{"compound": "monoclinic AlPS4", "space_group": "No. 12", "system": "sheet, 1L", "method": "HLE16", "hole mass (harmonic mean over directions) [m_e]": 1.548}
{"compound": "tetragonal Li4Sr4Bi3Sb", "space_group": "No. 107", "method": "PBEsol", "hole mass (harmonic mean over directions) [m_e]": 0.184, "shear modulus (Hill average) [GPa]": 23.17, "Young's modulus (Hill average) [GPa]": 56.29, "highest zone-centre vibration of the computed cell [cm⁻¹]": 346.6, "energy of mixing from LiSrBi and LiSrSb in the P4/nmm structure [meV/atom]": 1.320, "Poisson's ratio (Hill average)": 0.214}
{"compound": "tetragonal HfSiO4", "space_group": "No. 109", "method": "PBEsol", "hole mass (harmonic mean over directions) [m_e]": 1.709}
{"compound": "monoclinic Hf3Zr2S6Se4", "space_group": "No. 8", "method": "vdW-DF-C09", "hole mass (harmonic mean over directions) [m_e]": 0.625}
{"compound": "monoclinic Ag2InGaGeO6", "space_group": "No. 5", "method": "revTPSS", "hole mass (harmonic mean over directions) [m_e]": 1.776}
{"compound": "orthorhombic SrPb2Se3", "space_group": "No. 71", "method": "PBEsol", "hole mass (harmonic mean over directions) [m_e]": 0.231, "shear modulus (Hill average) [GPa]": 27.20, "Young's modulus (Hill average) [GPa]": 69.24, "highest zone-centre vibration of the computed cell [cm⁻¹]": 156.8, "Poisson's ratio (Hill average)": 0.273, "longitudinal speed of sound in a polycrystal [km/s]": 3.515}
{"compound": "orthorhombic Cu4Cd2HfSnS8", "space_group": "No. 38", "method": "HSE06", "hole mass (harmonic mean over directions) [m_e]": 0.590, "energy of mixing from Cu2CdSnS4 and Cu2CdHfS4 in the I-42m structure [meV/atom]": 0.501}
{"compound": "monoclinic LiCrBr4", "space_group": "No. 10", "system": "sheet, 2 monolayers", "method": "vdW-DF-C09", "hole mass (harmonic mean over directions) [m_e]": 0.895, "largest spin moment on one atom [μB]": 3.062}
{"compound": "tetragonal AgZnCdAlS4", "space_group": "No. 82", "method": "r2SCAN-L", "remark": "doubtful", "hole mass (harmonic mean over directions) [m_e]": 0.728}
{"compound": "Pb2SnSTe2", "space_group": "P3m1", "method": "r2SCAN+rVV10+SOC", "remark": "doubtful: the gap is so narrow that the bands may be inverted", "hole mass (harmonic mean over directions) [m_e]": 0.075}
{"compound": "tetragonal Pb5Se4Te", "space_group": "No. 139", "method": "WC", "remark": "doubtful: the gap is so narrow that the bands may be inverted", "hole mass (harmonic mean over directions) [m_e]": 0.138}
{"compound": "monoclinic Y2In4O9", "space_group": "No. 8", "method": "r2SCAN", "hole mass (harmonic mean over directions) [m_e]": 1.474, "energy of mixing from Y2O3 and In2O3 in the C2/m structure [meV/atom]": -5.350}
{"compound": "triclinic SrAu2SnSe3S", "space_group": "No. 1", "method": "MVS", "hole mass (harmonic mean over directions) [m_e]": 0.431}
{"compound": "trigonal SrH2S2", "space_group": "No. 164", "method": "r2SCAN+D3(BJ)", "hole mass (harmonic mean over directions) [m_e]": 0.876}
{"compound": "monoclinic Cs2Li2TiTe4", "space_group": "No. 3", "method": "PBEsol", "hole mass (harmonic mean over directions) [m_e]": 0.648}
{"compound": "monoclinic NaCu3ZrTeSeS2", "space_group": "No. 8", "method": "mBJ", "hole mass (harmonic mean over directions) [m_e]": 0.917}